Computed values

Formula & System & Functional & Remark & C_Q(⁷¹Ga) [MHz] \\
\hline
a-InGaZnO4 (cooling rate 3 K/ps) & Ga atom (bonded to 4 O; 2.60 Å from the defect) at interstitial H (charge +1; as a hydroxyl; nearest metals Zn at 2.6 Å, Ga at 2.6 Å, Zn at 2.7 Å, In at 2.8 Å and In at 3.2 Å) & HSE06 on r2SCAN geometries & such values missed their lab check; a learned potential made the glass; includes a lasting rearrangement of the glass & 13.9 \\